Ca2Pd6As3(10-10) slab [P-62m, No. 189], t_film = 18.9 Å | r2SCAN | calculated electronic band gap: 0.00 eV